First-principles data

formula & symmetry & system & theory & calculated largest energy gap near the Fermi level [eV] & calculated energy gap between occupied and unoccupied states [eV] \\
\hline
Ga5AlAs5Sb & Cm & P substituting for Sb, 1 in 4 & r2SCAN & 1.064 & 1.064 \\